{"formula": "methyl-functionalized amorphous SiO2 (model of SiOCH) with 2.8 Si-CH3/nm² and 1.4 OH/nm²", "case": "reaction [C4H12NSi]* + Ru(tmm)(CO)3 → [C4H12NSi]Ru(tmm)(CO)2* + CO (Ru(tmm)(CO)3 = tricarbonyl(trimethylenemethane)ruthenium) at a full inhibitor layer of bis(dimethylamino)dimethylsilane (bound by SiMe2(NMe2)2 + H* → SiC4H12N* + C2H7N; 0.7 per nm²), 1.45 nm² cell", "xc": "rev-vdW-DF2//r²SCAN+rVV10", "remark": "not checked against measurements; an unconfirmed saddle; one patch of a glass that a learned potential made; the slab may have a lower form", "ΔE_TS (vs. separated reactants) [eV]": 1.43, "activation energy E_a referenced to the adsorbed state [eV]": 1.96}
{"formula": "gaseous Al(GeH3)Cl2⁻", "case": "doublet, anion of: dichloro(germyl)aluminium", "xc": "ωB97X-D3(BJ)", "Al–Ge distance [Å]": 2.490, "r(Al-Cl) (center to ligand) [Å]": 2.201, "∠Cl–Al–Cl [°]": 108, "Cl–Al–Ge valence angle [°]": 107}
{"formula": "gaseous ZrCl(OMe)3⁻", "case": "doublet, anion of: chlorotrimethoxozirconium", "xc": "ωB97X-D3(BJ)", "remark": "the ion is at best metastable", "Zr–Cl distance [Å]": 2.533, "r(Zr-O) (center to ligand) [Å]": 1.997, "min ∠Cl-Zr-O [°]": 88, "maximum bond angle θ(Cl-Zr-O) [°]": 154, "smallest O–Zr–O bond angle [°]": 95, "maximum bond angle θ(O-Zr-O) [°]": 153}
{"formula": "the reaction MoONCl3* → MoOCl3* + N* on Mo/N-terminated β-Mo2N(001)", "xc": "rev-vdW-DF2", "remark": "this method missed its lab check; the saddle has no imaginary mode on a rigid slab; the program warned about an electronic state", "E_a from the adsorbed reactant [eV]": 1.63}
{"formula": "isolated neutral Si–Sc atom pair", "case": "lowest electronic state found, relative to the separate atoms", "xc": "scalar-relativistic MP2", "remark": "not checked against measurements", "interaction energy at a separation of 1.6 Å [eV]": 4.689, "interaction energy at a separation of 1.8 Å [eV]": 0.840, "interaction energy at a separation of 2 Å [eV]": -0.761, "interaction energy at a separation of 2.2 Å [eV]": -1.233}
{"formula": "BN", "sg": "F-43m, cubic", "case": "nitrogen self-interstitial (N_{i}), charge +1, spin 1, about D2d symmetry, nucleus: N with 4 B at 1.52 to 1.58 Å, 2.25 Å from the atom with the most spin, mean of 8 alike", "xc": "r²SCAN on HSE06 geometries", "remark": "the sign means little, as η is near 1", "quadrupolar coupling constant C_Q for nitrogen-14 [MHz]": -0.51}
{"formula": "amorphous InGaZnO4 of low density (4.75 g/cm³)", "case": "O atom (bonded to 2 In and 1 Ga; 3.75 Å from the defect) at an O vacancy holding one H (charge -1; as H on metal; the missing O was bonded to 3 In; nearest metals In at 1.6 Å, In at 1.9 Å, In at 2.1 Å, Zn at 3.0 Å and Zn at 3.3 Å)", "xc": "r²SCAN", "remark": "such values missed their lab check; a learned potential made the glass; it may ionize in a larger cell; metals trap two of the electrons, and in HSE06 such forms are almost never as stable as charge +1", "¹⁷O C_Q [MHz]": -3.97, "electric field gradient asymmetry parameter": 0.45}
{"formula": "a-In2O3", "case": "O atom (bonded to 3 In at 2.08 to 2.12 Å), defect-free, quenched sample 4", "xc": "r²SCAN", "remark": "such values missed their lab check; a learned potential made the glass", "¹⁷O C_Q [MHz]": 2.49, "electric field gradient asymmetry parameter": 0.53}
{"formula": "the aqueous cleavage of the Al-O bond of Al(OH)2(H2O)-OSi(OH)3 (a cluster model of a silicate of Al) by HF", "case": "3 further explicit waters, etchant at 1 mol/L, a path on which the metal first binds the new group", "xc": "B3LYP-D4/C-PCM", "remark": "this method missed its lab check; the metal has fewer neighbors than in many solids, so may react far more easily than its film; the metal may hold too few waters; ωB97M-V's barriers on metals are below measured ones; forms with a further bridge, which can be much lower, were left out", "increase in Gibbs energy at 25 °C across the pair of points setting the barrier in ωB97M-V [kJ/mol]": 54.5}
{"formula": "Ir substituting for Al at the metastable form of the coincidence interface of IrAl(110) with O-terminated α-quartz SiO2(0001)", "case": "substituting for Al 1.6 Å from the interface plane, one antisite atom per 1.27 nm², matched at 10:6 surface cells, rotated by 0°, SiO2 strained by 1.4% and -0.6%", "xc": "r²SCAN", "remark": "not checked against measurements; an idealized interface, with no sites tried inside the SiO2; the partner has distorted; the clean interface may be only metastable; the host has moments that may be an artifact", "segregation energy from substitutional solution in the IrAl bulk (negative when the solute is bound) [eV]": -0.53}
{"formula": "amorphous Ga-Zn mixed oxide with a molar Ga-to-Zn ratio of 1:2", "case": "O atom (bonded to 1 Ga and 2 Zn; to 1 Ga and 3 Zn without the defect; 3.97 Å from the defect) at an O vacancy holding two H (charge 0; as two H on metals; the missing O was bonded to 2 Ga and 1 Zn; nearest metals Ga at 1.8 Å, Zn at 2.0 Å, Zn at 2.5 Å, Zn at 2.6 Å and Zn at 3.5 Å)", "xc": "r²SCAN", "remark": "not checked against measurements; a learned potential made the glass; includes a lasting rearrangement of the glass; with the core hole its sign may differ", "O 1s binding energy shift in the initial-state approximation, relative to the O mean in the pristine film [eV]": -0.05, "change in the atom's initial-state O 1s binding energy on introducing the defect [eV]": -0.43}
{"formula": "tantalum arsenide TaAs", "sg": "I41md, tetragonal", "case": "free-standing [110] nanowire (d = 0.8 nm), 14 atoms per repeat, as Ta7As7", "xc": "r²SCAN", "remark": "this method missed its lab check on elements' work functions; partly reconstructed from the ideal cut; counted from a Fermi level inside its gap", "work function [eV]": 4.54}
{"formula": "clean Si0.75Ge0.25(001) 2x1", "case": "reaction SiH3CH3(g) → SiH2CH3* + H* (dissociative adsorption) at the two atoms of one dimer (bare Si and bare Si), 2.41 nm² cell", "xc": "transition-state theory on r²SCAN+rVV10", "remark": "this method missed its lab check on barriers; one random arrangement of the alloy", "log₁₀ of the first-order rate constant for reaction from the adsorbed state, in s⁻¹, at 800 °C": 10.5, "log₁₀ of the first-order rate constant for reaction from the adsorbed state, in s⁻¹, at 1000 °C": 10.8}
{"formula": "SiHF2 on the (110) surface of tungsten", "xc": "rev-vdW-DF2", "minimum adsorbate–surface F–W distance [Å]": 2.44, "minimum adsorbate–surface Si–W distance [Å]": 2.50, "minimum adsorbate–surface H–W distance [Å]": 1.83, "longest fluorine-silicon bond length in the adsorbate [Å]": 1.70, "d(Si–H) in the adsorbate [Å]": 1.70}
{"formula": "reaction CH2FCH=CH2(g) → CH2FCCH2(g) + H(g)", "case": "parent molecule: 3-fluoropropene", "xc": "PBE0-D3(BJ)//ωB97X-D3(BJ)", "remark": "not checked against measurements", "0 K bond dissociation energy [eV]": 4.47}
{"formula": "third intermediate in the aqueous cleavage of the Si-N bond of Si(NH2)3-N(SiH3)2 (a cluster model of silicon nitride) by H3PO4", "case": "3 further explicit waters, etchant at 1 mol/L, associative path; at this point: adduct", "xc": "ωB97M-V/SMD//B3LYP-D4", "Si-N WBO (bond to leaving group)": 0.76, "IAO charge on the central Si atom [e]": 1.76, "IAO partial charge of the leaving nitrogen atom [e]": -1.33, "WBI of the newly formed Si–O bond": 0.76}
{"formula": "the aqueous cleavage of the Si-Ge bond of Si(OH)3-GeH3 (a cluster model of SiGe) by water", "case": "3 further explicit waters, in pure water, associative path", "xc": "ωB97M-V/SMD//B3LYP-D4", "remark": "this method missed its lab check; in ωB97M-V/SMD it lies below a neighboring minimum, so is no barrier from that side", "ΔG of TS1 for Si-O bond formation at 25 °C with respect to the separate reactants [kJ/mol]": 53.4, "Gibbs energy ΔG of transition state 3 (hydrogen transfer step) with respect to infinitely separated reactants at 25 °C [kJ/mol]": 41.2}
{"formula": "a-Ga2O3", "case": "O atom (neighbours Ga at 1.88 Å (which has 4 O), Ga at 1.91 Å (5 O), Ga at 2.01 Å (5 O); 2.56 Å from the defect) at an O vacancy (charge +1; the missing O was bonded to 3 Ga; nearest metals Ga at 1.7 Å, Ga at 2.0 Å, Ga at 2.8 Å, Ga at 3.1 Å and Ga at 3.4 Å)", "xc": "HSE06 on r²SCAN geometries", "remark": "a learned potential made the glass; it may ionize in a larger cell; this form is never the stable one in HSE06", "s contribution to the local spin moment in the PAW sphere [electrons]": 0.023, "spin-up minus spin-down p occupancy of the atom's PAW sphere [electrons]": 0.051}
{"formula": "o-HfO2", "sg": "Pca21, orthorhombic", "case": "hafnium-site aluminum (Al_{Hf}), charge 0, spin 1/2, about C1 symmetry, nucleus: O with 1 Al at 1.98 Å and 2 Hf at 2.04 to 2.15 Å, 2.45 Å from the atom with the most spin", "xc": "PBEsol on HSE06 geometries", "remark": "a lower, rearranged state exists; the electron may be partly the host's own", "a_iso(¹⁷O) [MHz]": -15.4, "anisotropic ¹⁷O hyperfine coupling constant b (A∥ = a + 2b) [MHz]": -27.1, "¹⁷O quadrupolar coupling constant C_Q [MHz]": -1.88, "atomic spin population (Voronoi partitioning) [electrons]": 0.173}
{"formula": "β-Si3N4(0001) bearing 6.0 NH2 groups and 6.0 NH groups per nm²", "case": "reaction N-H* + N-SiH2Cl* → (N)2SiH2* + HCl (later ligand exchange; following N-H* + SiH2Cl2 → N-SiH2Cl* + HCl; the grafted Si is bonded to one NH of the surface), 1.50 nm² cell", "xc": "ωB97M-V//r²SCAN+rVV10 with a CCSD(T) cluster correction", "remark": "not checked against measurements; may be largely strain; other bonds change too", "reaction energy to the separated products [eV]": 1.85}
{"formula": "titanium carbide TiC", "sg": "Fm-3m, cubic", "case": "silver diffusion by exchange with a vacancy, on C's site, paired with a vacancy of C", "xc": "r²SCAN", "remark": "not checked against measurements", "vacancy–solute binding energy, positive for attraction [eV]": 0.12}
{"formula": "a shorted capacitor of polar (Pca21) Hf0.5Zr0.5O2 (001) between Mo(110) electrodes", "case": "8 cation planes thick, ordered alloy, bcc Mo strained to fit the film, abrupt single-domain model, polarization counted from cubic fluorite, with Ta in place of all the outermost cations and 1/2 O added for each outermost cation at its top interface, polarized toward the top interface, planes counted from the interface that the polarization points away from", "xc": "r²SCAN+rVV10", "remark": "not checked against measurements", "cation–anion polar displacement along the film normal in cation plane 2 [Å]": 0.26, "cation–anion polar displacement along the film normal in cation plane 3 [Å]": 0.28, "cation–anion polar displacement along the film normal in cation plane 4 [Å]": 0.28, "cation–anion polar displacement along the film normal in cation plane 5 [Å]": 0.28, "cation–anion polar displacement along the film normal in cation plane 6 [Å]": 0.29, "cation–anion polar displacement along the film normal in cation plane 7 [Å]": 0.29}
{"formula": "gaseous MoCp(CO)2(NO)", "case": "10 Pa in 100 Pa of N2", "xc": "unimolecular rate theory on CCSD(T)//PBE0-D3(BJ)", "remark": "the same calculation in ωB97M-V missed its lab check on main-group rates; a ground state's spin is unsure", "log10(k_max / s⁻¹) for total one-step unimolecular decomposition at 100 °C, with k_max an upper bound": -10.6, "log10(k_max / s⁻¹) for total one-step unimolecular decomposition at 200 °C, with k_max an upper bound": -4.5, "log10(k_max / s⁻¹) for total one-step unimolecular decomposition at 300 °C, with k_max an upper bound": -0.5, "log10(k_max / s⁻¹) for total one-step unimolecular decomposition at 400 °C, with k_max an upper bound": 2.3, "conservative (lower-bound) decomposition temperature, total one-step unimolecular rate of 0.01 s⁻¹ [°C]": 260}
{"formula": "a free-standing (100) film of 2 cation layers cut from brookite (Pbca) TiO2", "case": "indexed on a 9.2 × 5.4 × 5.1 Å cell, bare", "xc": "r²SCAN+rVV10", "remark": "not checked against measurements; the film left that phase as it relaxed, and what it became depends on the search", "excess stress per surface in the direction of the 5.12 Å cell edge (positive values tensile) [N/m]": -1.14, "excess stress per surface transverse to the 5.12 Å cell edge (positive values tensile) [N/m]": -1.79, "absolute off-diagonal in-plane component of the excess stress tensor per face, with one axis along the 5.12 Å cell edge [N/m]": 0.00}
{"formula": "silicon nitride wet-etch step in which water, aided by H2SO4, cleaves the Si-N bond of the model cluster SiF3-N(SiH3)2 in aqueous solution", "case": "3 further explicit waters, etchant at 1 mol/L, its parts already together, an alternative to the lowest path found, associative path", "xc": "r²SCAN-D4/SMD//B3LYP-D4", "remark": "this method missed its lab check; ωB97M-V's Si-N barriers are far below those from measured etch rates", "Δ‡G at 25 °C (greatest increase from the reactants or any preceding local minimum) [kJ/mol]": 45.1}
{"formula": "amorphous InGaZnO_x (In/Ga/Zn molar ratio 5/1/6)", "case": "In atom (bonded to 6 O; 3.84 Å from the defect) at an O vacancy (charge 0; the missing O was bonded to 1 In, 1 Ga and 1 Zn; nearest metals Zn at 1.5 Å, Ga at 1.7 Å, In at 2.7 Å, Zn at 3.2 Å and Zn at 3.4 Å)", "xc": "LAK on r²SCAN geometries", "remark": "such values missed their lab check, which had only other elements; a learned potential made the glass; it may ionize in a larger cell", "C_Q(¹¹⁵In) [MHz]": 107}
{"formula": "amorphous HfO2/monolayer MoS2 stack", "case": "O atom (bonded to 4 Hf at 2.09 to 2.71 Å; 2.7 Å from the defect's centre; 3.4 Å into the amorphous HfO2 from the interface) at an O dangling bond (backed by one Hf) (charge -1; 2.0 Å into the amorphous HfO2 from the interface) in a stack", "xc": "HSE06 on HSE06+D3(BJ) geometries", "remark": "one small model of the interface", "q_IAO(O) in the ground state [e]": -0.80}
{"formula": "CHCHCHCHCH(ads) on NbSi2(10-12) with Si termination", "xc": "rev-vdW-DF2", "Bader charge on the adsorbate (net) [e]": -2.03, "ΔΦ (after minus before adsorption) at one adsorbate per 1.53 nm² [eV]": -0.47, "highest harmonic vibrational frequency of the adsorbate [cm⁻¹]": 3031}
{"formula": "Ge(110):H (1 H per top Ge)", "case": "etch step (*Ge)(*GeH)2GeH + H2O(g) + H2O(g) → (*Ge)(*GeH)2Ge(OH) + H2(g) + H2O(g) (H2O replacing H, with a second H2O as the proton's relay), 1.36 nm² cell", "xc": "r²SCAN+rVV10", "change in surface-normal dipole per cell at the TS vs. the pre-reaction surface (outward positive) [e Å]": 0.21, "q_Hirshfeld(reacting Ge, TS) [e]": 0.17, "Δμ_⊥ per cell (outward positive, post-step minus pre-step surface, any gas product gone) [e Å]": -0.11}
{"formula": "Sc2O3 (amorphous)", "case": "reaction Sc-O + H2O → Sc-OH + H-O of one molecule with one Sc-O bond, at one 2.14 Å bond picked as typical, with the attacked Sc bonded to 6 O, and the leaving O to 4 Sc at angles of 97°, 98° and 118° to the bond", "xc": "transition-state theory on r²SCAN+rVV10", "remark": "not checked against measurements; a learned potential made the glass; other bonds change too; rough, as the saddle's unstable mode wasn't resolved; the attacked bond doesn't fully break; no tunnelling or back reaction", "common logarithm of the preexponential factor A in s⁻¹ (T = 25 °C, zero-point contribution included)": 13.8, "common logarithm of the preexponential factor A in s⁻¹ (T = 400 °C, zero-point contribution included)": 13.5, "common logarithm of the preexponential factor A in s⁻¹ (T = 900 °C, zero-point contribution included)": 13.4}
{"formula": "(Y, Ta) co-doped SrTiO3 perovskite (1 Y and 1 Ta on Ti sites per 4 f.u.)", "case": "lowest arrangement found, stress-free, space group P1, pseudocubic axes a ≤ b ≤ c, single domain at 0 K and fixed strain", "xc": "r²SCAN+rVV10 with PBEsol's Born charges and ε∞", "remark": "this method missed its lab check; the cell is polar, so this may be a frozen ferroelectric's response; omits the quantum motion that keeps real SrTiO3 non-polar", "mean static dielectric constant ε_0": 50.4, "a-axis static dielectric constant": 85.6, "static permittivity in the b direction": 32.1, "static permittivity ε_c": 33.5}
{"formula": "freestanding (100)-oriented antipolar Pbca Hf0.5Zr0.5O2 thin film with a thickness of 6 cation layers", "case": "indexed on a 10.0 × 5.2 × 5.1 Å cell, Hf and Zr in alternate planes, at -3% biaxial strain, bare", "xc": "PBEsol on r²SCAN+rVV10 geometries", "remark": "not checked against measurements; it may have no barrier to the lower form; only metastable", "E_surf (mean of both faces, relative to the equally strained crystal) [J m-2]": 1.88, "E − E_bulk(monoclinic P21/c, unstrained) [meV per cation]": 602.0, "absolute difference in E_vac between the top and bottom surfaces [eV]": 0.02}